Calculated properties

| compound | symmetry | system | method | result |
|---|---|---|---|---|
| tetragonal K₂NiO₂ | No. 139 | (110) face, 11.1 Å film | PBEsol | highest spin moment of any atom 1.219 μ_B |
| L12 TiRh₃ | - | Pd on the Rh site (PdRh), 1 in 24 | PET-OMat-S (machine-learned potential) | ΔE_sub 0.06 eV |